| Compound | System | Theory | Remark | ¹⁷O quadrupole coupling constant (C_Q) [MHz] |
|---|---|---|---|---|
| reduced-density amorphous InGaZnO4 (ρ = 5.24 g cm⁻³) | O atom (bonded to 2 In and 2 Ga; 2.98 Å from the defect) at an O vacancy holding two H (charge 0; as two H on metals; the missing O was bonded to 2 Ga and 1 Zn; nearest metals Ga at 1.9 Å, Zn at 2.1 Å, Ga at 2.2 Å, In at 3.4 Å and Ga at 3.7 Å) | HSE06 on r2SCAN geometries | such values missed their lab check; a learned potential made the glass | -3.39 |